| Compound | System | Functional | Remark | Activation energy from the adsorbed reactant [eV] |
|---|---|---|---|---|
| dissociation step Rh(CH2CHCH2)(CO)2(ad) → Rh(CH2CHCH2)(CO)(ad) + CO(ad) on Rh(211) precovered with 7.5 × 10¹⁴ CO/cm² | A = 1.07 nm² | r2SCAN+rVV10//rev-vdW-DF2 | the same calculation in rev-vdW-DF2 missed its lab check on clean surfaces' barriers; the layer rearranges into a higher form than its reference, and a lower one may exist; the slab's lower magnetic state isn't used | 0.47 |
| reaction Ir(cod)(Cp)* → Ir(Cp)* + cod* on Ir(111) precovered with 1.2 (Cp) per nm² | 1.61 nm² cell, cod: 1,5-cyclooctadiene | RPBE//rev-vdW-DF2 | a stray imaginary mode, so a lower structure may lie near; DFT didn't follow the whole path; the reactant is unbound in this method, so this means little | 2.76 |